Q: What does r²SCAN+rVV10 give for LaI2F [P63/mmc]?
A: The second-order elastic constant C11 is 79.2 GPa, the second-order elastic constant C12 is 33.0 GPa, the second-order elastic constant C13 is 8.2 GPa, the second-order elastic constant C33 is 27.1 GPa and the second-order elastic constant C44 is 7.0 GPa.

Task: estimate the r2SCAN meta-GGA result for orthorhombic Sn4Cu4Nd3 [Immm, no. 71].
Answer: Sn 5p electron count per atom (filled states) 3.1 and EF-referenced center of mass of the occupied Sn 5p partial DOS -2.42 eV

Task: estimate the r2SCAN meta-GGA result for La8RhIr5 [I-4].
Answer: closest La–Ir contact distance 2.86 Å and closest La–Rh contact distance 2.87 Å

Task: estimate the r2SCAN meta-GGA result for tetragonal Rh8Mg [I4/mmm, no. 139].
Answer: atomic volume 14 Å³/atom

Task: estimate the r2SCAN meta-GGA result for tetragonal CuHf3 [P4/mmm, no. 123].
Answer: unscreened plasma energy of the conduction electrons 3.06 eV, minimum unscreened plasma energy over polarizations 2.44 eV, lowest plasmon energy 8.83 eV, quasi-static Q_LSPR (−ε1/ε2) at 633 nm 0.18, total solar absorptance of an opaque surface 39 % and fraction of daylight transmitted by a 10-nm-thick film 23 %

Q: What does r²SCAN+rVV10 give for monoclinic TaBiF8 [P21/m, no. 11]?
A: The formation energy is -3.2 eV/atom.

Q: What does r²SCAN+rVV10 give for triclinic C13H16FN5O2S2 [P-1, no. 2]?
A: The calculated bandgap energy is 3.3 eV.

Q: What does r2SCAN meta-GGA give for tetragonal PdCaSrBa2 [P4/mmm, no. 123]?
A: The unscreened plasma energy of the conduction electrons is 2.59 eV, the minimum unscreened plasma energy over polarizations is 2.50 eV, the lowest plasmon energy is 5.03 eV, the quasi-static Q_LSPR (−ε1/ε2) at 633 nm is 0.78, the total solar absorptance of an opaque surface is 43 % and the fraction of daylight transmitted by a 10-nm-thick film is 57 %.

Task: estimate the HSE06 hybrid DFT result for monoclinic UScCa2O6 [P21/c, no. 14].
Answer: calculated minimum vertical gap between the valence and conduction bands 3.89 eV

Q: What does HSE06 hybrid DFT give for Na4BeAlSi4O12Cl [I-4]?
A: The calculated bandgap energy is 6.4 eV.

Task: estimate the r2SCAN meta-GGA result for monoclinic Cu2BiF6 [C2/m, no. 12].
Answer: d ln μ/d ln V of the magnetic moment μ 0.05 and bulk modulus (K) 54.3 GPa

Q: What does r²SCAN+rVV10 shifted to the HSE06 gap give for orthorhombic PdCs2Br3Cl [Amm2, no. 38]?
A: The n∞ is 1.75, the high-frequency dielectric constant ε∞ is 3.08, the n at 589 nm is 1.81, the long-wavelength Δn is 0.209, the birefringence at 589 nm is 0.259 and the reciprocal dispersive power is 19.